Cu6Zn8Al (No. 148)
functional: r²SCAN
CIELAB lightness L*: 86
CIELAB a* (+ red, − green): -7
CIELAB b*: 15
chroma (C*_ab): 16

Pt7Ge2Sb (I4/mmm)
functional: r²SCAN
Sb quadrupolar coupling constant C_Q (absolute value): 75.8 MHz
highest nuclear quadrupole resonance frequency of antimony: 22.7 MHz

LaRh2GeBi (P4/nmm)
functional: r²SCAN
imaginary part of the interband dielectric function at 3 eV: 9.3
imaginary part of the interband dielectric function at 5 eV: 7.8

BaMnP2O7 (No. 2)
functional: r2SCAN+U
Ba-site V_zz: 8.80 ×10²¹ V/m²
EFG asymmetry parameter η at the Ba site: 0.60
Ba quadrupolar coupling constant C_Q (absolute value): 50.2 MHz
highest nuclear quadrupole resonance frequency of barium: 26.6 MHz
Mn-site V_zz: 6.58 ×10²¹ V/m²
EFG asymmetry parameter η at the Mn site: 0.48

C8H11N3O4Zn (P-1)
functional: r2SCAN+rVV10
effective mass of holes in the [111] direction: 2.2 m₀
effective mass of holes at an angle of 9° to [1−11]: 42 m₀

epsilon-indium sulfide
functional: r²SCAN
electron band mass: 0.11 m₀

MgTa2Rh3 (No. 123)
functional: r²SCAN
plasma energy: 4.85 eV
r.m.s. Fermi speed: 4.40 ×10⁵ m/s
ρλ: 10.6 ×10⁻¹⁶ Ω m²
minimum unscreened plasma frequency: 4.13 eV
max. plasma freq.: 5.18 eV
ρ × λ (best axis): 9.02 ×10⁻¹⁶ Ω m²

FeV3Sb2(PO4)6 (P1)
functional: r2SCAN+U
minimum P–O interatomic distance: 1.50 angstrom
minimum Fe–O interatomic distance: 1.88 angstrom
minimum V–O interatomic distance: 1.89 angstrom
minimum Sb–O interatomic distance: 2.07 angstrom